DFT results

We ran HSE06-D3(BJ)//r2SCAN+rVV10 on the ligand transfer F* + ZrCl4 → Cl* + ZrFCl3, which hands Cl to a top Si atom (originally bonded to 3 O and 1 F) on (101) surface of α-cristobalite SiO2 with 4.9 F/nm² (in-plane supercell area: 1.63 nm2) (remark: r2SCAN+rVV10 missed its lab check on barriers; a higher saddle may lie on the way) and found that its activation barrier (from the adsorbed state) is 1.04 eV, its transition-state energy (relative to the separated reactants) is 0.52 eV, its reverse barrier (from the adsorbed products) is 0.77 eV and its overall barrier (largest rise from any state to a later one, desorption included) is 1.04 eV.

When the reaction MgCp2 → Mg(C5H5)* + C5H5* (dissociative adsorption) on bare Ge(100), with buckled dimers (p(2×2)) (1.28 nm² cell) is calculated with rev-vdW-DF2//r2SCAN+rVV10 (remark: r2SCAN+rVV10 missed its lab check on barriers), the activation barrier (from an intermediate) is 0.60 eV, the transition-state energy (relative to the separated reactants) is -0.50 eV, the reverse barrier (from an intermediate) is 0.37 eV and the overall barrier (largest rise from any state to a later one) is 0.60 eV.

We ran HSE06-D3(BJ)//r2SCAN+rVV10 on the etch step (*Si)2(*SiH)SiI + HI(g) → (*Si)(*SiH)SiI2 + *SiH (HI breaking the Si-Si back bond) on Si(100)-(2×1), with one H on each dimer atom (1.18 nm² cell) (remark: r2SCAN+rVV10 missed its lab check on barriers; a lower path may exist) and found that its activation barrier (from the adsorbed state) is 1.57 eV, its transition-state energy (relative to the separated reactants) is 1.29 eV, its reverse barrier is 0.34 eV and its overall barrier (largest rise from any state to a later one) is 1.57 eV.